Calculated properties

compound & symmetry & case & method & remark & adsorption energy E$_{ads}$ of F at the r2SCAN level [eV] \\
\hline
PtNiGe$_2$ & P2$_1$/m, no. 11 & - & r2SCAN meta-GGA & −0.46 eV on another face & -0.88 \\
ZrFe2Si2 & I4/mmm & (001) surface & r2SCAN meta-GGA & - & -2.512 \\
Ti$_8$O$_2$N$_3$ & C2/m, no. 12 & - & r2SCAN meta-GGA & - & -2.641 \\
Tc$_2$NbZr & Fm-3m, no. 225 & (110) facet & r2SCAN meta-GGA & - & -2.13 \\